Task: estimate the PBEsol result for MgTe in P63mc, hexagonal (uniaxial strain ε = +2% along [11-20]).
Answer: lattice constant a 4.550 Å, lattice constant c 14.77 Å, density 3.756 g/cm³, mean distance to the nearest neighbour 2.789 Å, shortest distance from Mg to its first shell of neighbours 2.787 Å and longest distance from Mg to its first shell of neighbours 2.801 Å
In the lab, unstrained MgTe (wurtzite, P63mc) shows a density of 3.85 g/cm³.

Q: What does rVV10 give for Ge2Sc2Te5 in P-3m1, trigonal (uniaxial strain ε = +1% along [1-100]) (remark: doubtful)?
A: The mean electron mass is 0.49 electron masses.

Q: What does PBEsol give for Sr2BN2Br in R-3m?
A: The mean electron mass is 0.37 electron masses.

Q: What does HSE06@PBE give for ordered Mg0.25Cd0.25Zn0.5O in P3m1, trigonal ((0001) in-plane biaxial strain of -1.5%, no out-of-plane cell relaxation)?
A: The computed smallest direct gap is 1.840 eV.

Task: estimate the GW (G0W0@PBE) result for PbBrI in P3m1, trigonal ((0001) in-plane biaxial strain of +1.6%).
Answer: computed band gap 3.3 eV

Task: estimate the PBE result for EuPdPtAs2 in P4/nmm, tetragonal ((001) in-plane biaxial strain of +1.5%).
Answer: largest spin moment on one atom 6.497 μB, energy relative to the unstrained cell 2.278 meV/atom and mean in-plane stress, positive in tension 1.336 GPa

Q: What does r2SCAN+D3(BJ)-ATM give for rock-salt CaO in Fm-3m (+1% biaxial strain in the (001) plane)?
A: The lowest optical phonon at the zone centre (negative if imaginary) is 265.9 cm⁻¹ and the mean electronic relative permittivity is 3.519.
Experimentally, unstrained CaO (Fm-3m) has an electronic permittivity of 3.28 (square of refractive index).

Q: What does PBE give for Fe3NiB4 in Imm2, orthorhombic (remark: doubtful: it includes the strain energy of another functional's geometry)?
A: The energy of formation is -0.3 eV per atom.

Q: What does PBE0@PBE give for Ge2SiN4 in Cc, monoclinic ((001) in-plane biaxial strain of +1.5%, no out-of-plane cell relaxation)?
A: The computed band gap is 4.4 eV.

Task: estimate the CHGNet 0.3.0 (machine-learned potential) result for Li2Zn2PAs in R3m (+3.6% biaxial strain in the (0001) plane, other dimensions held).
Answer: energy relative to the unstrained cell 13.11 meV/atom and mean in-plane stress, positive in tension 2.952 GPa

Q: What does PBEsol give for PtSTe in Cm, monoclinic?
A: The density is 9.200 g/cm³, the mean distance to the nearest neighbour is 2.491 Å, the lattice constant a is 18.80 Å, the lattice constant b is 3.815 Å, the lattice constant c is 5.364 Å and the β of the conventional cell is 93.10 °.

Q: What does LDA give for a sheet of MnPS3?
A: The energy of formation is -0.4 eV per atom.

Task: estimate the GW (G0W0@PBEsol) result for anatase TiO2 in I41/amd, tetragonal.
Answer: computed band gap 3.6 eV
Measurements on it find a band gap of 3.2 eV (anatase).

Q: What does LDA give for BeMnAsCl in Cm, monoclinic (same cell size and shape as BeMnPCl)?
A: The largest spin moment on one atom is 4.374 μB.

Task: estimate the SevenNet-l3i5 (machine-learned potential) result for LaAl2BO6 in R32.
Answer: volume 10 Å³ per atom

Q: What does EAM (force field) give for NiCuAl in P3m1 (+3.6% biaxial strain in the (10-10) plane)?
A: The energy relative to the unstrained cell is 11.19 meV/atom and the mean in-plane stress, positive in tension is 3.865 GPa.

Task: estimate the B3LYP result for spinel CdIn2Se4 in Fd-3m, cubic (remark: doubtful: the step to a band edge, which was taken from another method's bands, may not hold here).
Answer: computed smallest direct gap 1.266 eV
In the lab, CdIn2Se4 (α, P-42m) shows a smallest direct gap of 1.73 eV (absorption edge).

Task: estimate the PBE result for CsScCl3 in P63/mmc, hexagonal.
Answer: energy of formation -2.0 eV per atom

Q: What does GFN1-xTB (tight binding) give for ordered WS1.5Se0.5 in Cm, monoclinic?
A: The computed smallest direct gap is 1.979 eV.

Task: estimate the AM05 result for Ta2O5 in Pmm2, orthorhombic (remark: doubtful: it includes the strain energy of another functional's geometry).
Answer: energy of formation -2.7 eV per atom
Measurements on Ta2O5 (phase not stated) find a formation enthalpy of -488.8 kcal/mol, or -3.028 eV/atom (298 K, combustion calorimetry).

Q: What does PBEsol give for InBP2 in R3m, rhombohedral?
A: The volume is 18 Å³ per atom.

Q: What does rev-vdW-DF2 give for WMo3Se5Te3 in P3m1?
A: The volume is 22 Å³ per atom.

Task: estimate the LDA result for a sheet of VNbS4 (+2% uniaxial strain along the shortest lattice vector) (remark: doubtful).
Answer: energy relative to the unstrained cell 3.664 meV/atom and uniaxial stress, positive in tension 1.857 N/m

Q: What does PBE give for AlSc2N3 in Immm (+1% uniaxial strain along [001], other dimensions held)?
A: The mean distance to the nearest neighbour is 2.150 Å, the shortest distance from Sc to its first shell of neighbours is 2.185 Å and the longest distance from Sc to its first shell of neighbours is 2.272 Å.